First-principles data

At the PBEsol+DMFT level, Ta2MoFe (Fm-3m) shows a largest long-lived d-shell local moment in the paramagnetic state of 0.242 μ_B, a maximum instantaneous local moment of a d shell of 1.756 μ_B and a quasiparticle mass enhancement 1/Z of 1.260.